HSE06 run on periclase (MgO), O_i, charge -1, spin 1/2, about D3d symmetry, nucleus: Mg with 6 O at 1.85 to 2.25 Å, 1.85 Å from the atom with the most spin, mean of 6 alike (remark: this charge is never the stable one) finished: CQ(²⁵Mg) = -18.7 MHz, quadrupole asymmetry parameter = 0.00, atomic spin population (Voronoi partitioning) = -0.003 electrons, l = 0 projected spin population in the atom's PAW sphere = -0.001 electrons, p-orbital spin population in the atom's PAW sphere = -0.001 electrons